{"formula": "monoclinic FeOsC8O8", "sg": "C2/m", "xc": "LDA+U", "remark": "doubtful", "electron effective mass [m_e]": 1.82}
{"formula": "tetragonal CsNa2TaS4", "sg": "I-42m", "xc": "DFT (LDA)", "electron effective mass [m_e]": 0.95}